compound, symmetry, functional, average Pd-site bond length (6 nearest neighbors) [angstrom]
PdOF3, C2/m, rVV10, 2.120